Simulation summary

monoclinic TiV2NbO8 in No. 6, [010]–[100] shear strain: +4.5%
functional: PET-OMat-S (machine-learned potential)
remark: doubtful
E_strain: 2.430 meV/atom
shearing stress: 0.966 GPa

trigonal ordered Ga0.25Al0.75As in No. 164, (11-20) in-plane biaxial strain of -3.6%
functional: PET-MAD-S 1.6 (machine-learned potential)
E_strain: 20.57 meV/atom
avg. in-plane stress (+ = tension): -5.126 GPa

rhombohedral Ba2BiTaO6 in No. 148, uniaxial [0001] strain of -1%
functional: PET-OMat-S (machine-learned potential)
E_strain: 0.663 meV/atom
uniaxial tensile stress (negative in compression): -1.306 GPa

rhombohedral SnSSe in No. 160, +1.6% strain along [1-100], no Poisson relaxation
functional: PBE
E_strain: 1.382 meV/atom
uniaxial tensile stress (negative in compression): 1.016 GPa

trigonal ScCu2GaO4 in No. 164, uniaxial [0001] strain of -1.6%
functional: PBE+U
E_strain: 3.381 meV/atom
uniaxial tensile stress (negative in compression): -5.322 GPa

Ge2PBr, sheet, -2.4% biaxial strain in its plane
functional: PET-OMAD-S (machine-learned potential)
E_strain: 7.252 meV/atom
mean normal membrane stress (tension positive): -2.434 N/m

hexagonal Si4C3Ge in No. 186, uniaxial [0001] strain of -4.5%
functional: PW91
E_strain: 33.26 meV/atom
uniaxial tensile stress (negative in compression): -18.72 GPa

Ba2LaNbO6 in C2/m, -1.6% biaxial strain in the (010) plane
functional: PBEsol
E_strain: 6.099 meV/atom
avg. in-plane stress (+ = tension): -3.956 GPa